Task: estimate the r²SCAN ΔSCF on r²SCAN+rVV10 geometries result for a surface Ir atom (bonded to 9 Ir, and to O of the adsorbate; 1.2 Å below the adsorbate-free surface's top heavy atom) beside intact adsorbed H2O2 on Ir(111), with a quarter layer of O in fcc hollows (2×2) (coverage 0.98 per nm²) (remark: at best metastable, as a reacted form is lower).
Answer: core-level Ir 4f7/2 binding energy (from the Fermi level, calibrated to one measured line) 60.47 eV, core-level Ir 4f7/2 binding-energy shift (relative to the substrate's own line) -0.34 eV, initial-state part of the Ir 4f7/2 shift (relative to the substrate's own line) -0.36 eV and final-state (screening) part of the Ir 4f7/2 shift (relative to the substrate's own line) 0.02 eV